First-principles data

crystal	space group	case	theory	remark	isotropic hyperfine constant a(²⁵Mg) [MHz]	b(²⁵Mg) = (A∥ − a)/2 [MHz]
MgO	Fm-3m, cubic	Rh substitutional on Mg, charge -1, spin 1, about Oh symmetry, nucleus: Mg with 6 O at 1.97 to 2.12 Å, 4.25 Å from the atom with the most spin, mean of 6 alike	HSE	the isotropic part lacks core polarization	-2.07	-0.19